Computed values

[PBEsol on HSE06 geometries] monoclinic HfO2 in P21/c, C on O's site next to Zr on Hf's site, charge -1, spin 1/2, on the O site with 4 Hf at a mean 2.20 Å, about C1 symmetry, nucleus: O with 3 Hf at 2.12 to 2.28 Å and 1 Zr at 2.29 Å, 2.69 Å from the atom with the most spin (remark: this charge is never the stable one): isotropic ¹⁷O hyperfine constant A_iso = -14.7 MHz, anisotropic part b of the ¹⁷O hyperfine interaction (A∥ = a_iso + 2b) = -5.86 MHz, electric quadrupole interaction constant eQV_zz/h of O-17 = -0.84 MHz, Voronoi spin population of the atom = 0.040 electrons
[DD-PBE0 on HSE06 geometries] corundum (Al₂O₃), Ca_Al-Ge_Al pair, charge +1, spin 1/2, about C1 symmetry, nucleus: O with 4 Al at 1.87 to 2.18 Å and 1 O at 2.12 Å, with the most spin: isotropic ¹⁷O hyperfine constant A_iso = -66.2 MHz, anisotropic part b of the ¹⁷O hyperfine interaction (A∥ = a_iso + 2b) = -83.7 MHz, electric quadrupole interaction constant eQV_zz/h of O-17 = -8.73 MHz, Voronoi spin population of the atom = 0.507 electrons
[PBEsol on HSE06 geometries] monoclinic ZrO₂, point defect In_Zr, charge +1, spin 1, about C1 symmetry, nucleus: O with 2 Zr at 2.17 to 2.32 Å and 1 In at 2.21 Å, with the most spin (remark: a lower, rearranged state exists): isotropic ¹⁷O hyperfine constant A_iso = -10.4 MHz, anisotropic part b of the ¹⁷O hyperfine interaction (A∥ = a_iso + 2b) = -35.8 MHz, electric quadrupole interaction constant eQV_zz/h of O-17 = -6.91 MHz, Voronoi spin population of the atom = 0.549 electrons